When the nitrogen-on-oxygen substitutional defect in InGaZnO4 (amorphous, 270 K/ps cooling) (site average) is calculated with HSE06 (relaxed in HSE06) (remark: a learned potential made the glass; not checked against measurements, and a related check on crystals missed), the effective correlation energy U is -0.15 eV.